α-quartz GeO<sub>2</sub>, substitutional niobium on the germanium site
functional: DFT (r2SCAN)
Bader charge of the Nb atom in charge state +1: 2.83 e
Bader charge of the Nb atom in charge state -1: 2.79 e

Ag at the Mo(110)/TaN(0001) coincidence interface with Ta-terminated WC-type TaN, solute on the most compressed Mo site, one per 1.05 nm², 15:14 cell match, 0.4° rotation, TaN strain 1.4% and -0.7%
functional: DFT (r2SCAN)
remark: not checked against measurements; an idealized interface, with no sites tried inside the TaN
impurity segregation energy with respect to the substitutional position in bulk Mo (negative = attractive): 0.23 eV